Simulation summary

The band of the O-H stretch of hydrogen-bonded OH bonded to Si (the lower in wavenumber of 2 such; one mode per cell) at the reacting site after the step O-H* + Hf(NMe2)4 → O-Hf(NMe2)3* + HNMe2 on (0001) face of beta-Si3N4 carrying 6.0 OH sites and 6.0 NH sites per nm² (slab model with a cell area of 1.5 nm²) was studied in r2SCAN+rVV10 (remark: such values missed their lab check in r2SCAN+rVV10; the product may have lower forms; rough for a hydrogen-bonded group), where its anharmonic wavenumber estimated from a Morse potential equals 3234 1/cm.
Within r2SCAN+rVV10, the band of the O-H stretch of weakly hydrogen-bonded OH bonded to Si (the lower in wavenumber of 2 such; one mode per cell) at the reacting site after the step O-MoOCl3* + H2O → O-MoOCl2(OH)* + HCl (earlier: MoOCl4 binds at O-H and loses Cl as HCl) on α-cristobalite SiO2(101) with a single-silanol density of 4.9 nm⁻² (slab model with a cell area of 1.6 nm²) (remark: such values missed their lab check in r2SCAN+rVV10; the product may have lower forms; rough for a hydrogen-bonded group) is found to have an anharmonic wavenumber estimated from a Morse potential of 3461 1/cm.
Within r2SCAN+rVV10, the band of the O-H stretch of hydrogen-bonded OH bonded to two Hf (one mode per cell) at the reacting site before the step O-H* + MoO2Cl2 → O-MoO2Cl* + HCl on a-HfO2 terminated by OH at an areal density of 6.7 nm⁻² (slab model with a cell area of 1.2 nm²) (remark: such values missed their lab check in r2SCAN+rVV10; one small patch, and a learned potential made the glass; rough for a hydrogen-bonded group) is found to have an anharmonic wavenumber estimated from a Morse potential of 3313 1/cm.
The band of the O-H stretch of weakly hydrogen-bonded OH bonded to two Al (one mode per cell) at the reacting site after the step O-SiMe3* + TiCl4 → O-TiCl3* + SiMe3Cl (earlier: SiMe3(NMe2) binds at O-H and loses NMe2 as HNMe2) on hydroxylated α-Al2O3(0001) slab bearing 15.3 bridging OH per square nanometer of surface (slab model with a cell area of 1.4 nm²) was studied in r2SCAN+rVV10 (remark: such values missed their lab check in r2SCAN+rVV10; the product may have lower forms; rough for a hydrogen-bonded group), where its anharmonic wavenumber estimated from a Morse potential equals 3485 1/cm.